The point defect Va_Si⁰ in ZrSiC₂ (P3m1, #156) (36-atom cell, μ_i = μ_i(pure element)) was studied in DFT (PBEsol), where its energy of formation equals 6.44 eV. A neutral Ta vacancy (next to 4 Mo and 4 Ta) in Ta2WMo2 (Fmm2) (35-atom cell, from the pure elements) was studied in r2SCAN meta-GGA, where its energy of formation equals 3.94 eV. A neutral Cu vacancy (12-fold site) in Cu5AlP (P4/mmm) (28-atom cell, from the pure elements) was studied in OFR2 (remark: doubtful: it includes the strain energy of another functional's geometry), where its energy of formation equals 0.72 eV. The point defect Cl_I (4-fold site) in monoclinic europium(II) iodide (on 1 of 16 sublattice sites) was studied in HSE06 hybrid DFT, where its theoretical widest band gap in the vicinity of the Fermi level equals 3.138 eV, its theoretical occupied-unoccupied gap equals 3.138 eV, its cell spin magnetic moment equals 56 Bohr magnetons and its largest local spin magnetic moment μ_spin equals 6.741 Bohr magnetons. The (010) facet of MgCdTe₂ (C2/m, #12) (thickness t = 8.4 Å) was studied in MS-B86bl (remark: doubtful: it includes the strain energy of another functional's geometry), where its surface energy σ equals 0.28 J m⁻². Within MS-B86bl, RbCO (Fmmm, #69) is found to have a theoretical band gap E_g of 2.66 eV. Within r2SCAN meta-GGA, the point defect Va_Y⁰ in Mg₃Y₃PtGa₂ (P31m, #157) (27 atoms per supercell) is found to have an average displacement of first-nearest-neighbor atoms away from the defect site of -0.024 Å and a displacement d_max of the most displaced host atom of 0.276 Å. Within HSEsol+SOC, the (110) facet of LaYPdCu (F-43m, #216) (thickness t = 5.0 Å) is found to have a theoretical band gap E_g of 0.00 eV. The (101) surface of Hf5Fe4Al (P4/mmm) (12.2 Å film) was studied in r2SCAN meta-GGA (remark: doubtful), where its surface energy σ equals 2.21 J m⁻². Within TPSS, the point defect Ga_Sn (next to 6 Nb and 6 Sn) in TiNbCSn (P-6m2, #187) (on 1 of 8 sublattice sites) is found to have a mean density of states in a window of roughly ±0.4 eV centred on E_F of 0.496 states/eV per atom. The (010) facet of GdO₂ (C2/m, #12) (thickness t = 7.8 Å) was studied in HSE06 hybrid DFT, where its theoretical band gap E_g equals 4.05 eV. Within optB88-vdW, BaSr₃In₄P₄ (I4mm, #107) (remark: doubtful: it includes the strain energy of another functional's geometry) is found to have a mixing enthalpy with respect to P4/nmm SrInP and P4/nmm BaInP of 11.33 meV/atom. ZrRhAg₂ (I4/mmm, #139) was studied in DFT (PBEsol), where its atomic volume equals 16.5 Å³ per atom. Pb₅S₄Se (I4/m, #87) was studied in r2SCAN meta-GGA, where its atomic volume equals 27.2 Å³ per atom. Within HSE06 hybrid DFT, MgYPd₄Sn₂ (R-3m, #166) (remark: doubtful: it includes the strain energy of another functional's geometry) is found to have a ΔH_f of -0.93 eV atom⁻¹. The (110) facet of LaPtGe₃ (P2/m, #10) (thickness t = 12.0 Å) was studied in r2SCAN meta-GGA, where its mean nearest-neighbour distance equals 2.580 Å, its film thickness t from the outermost nuclear positions equals 10.90 Å and its smallest interatomic separation equals 2.408 Å.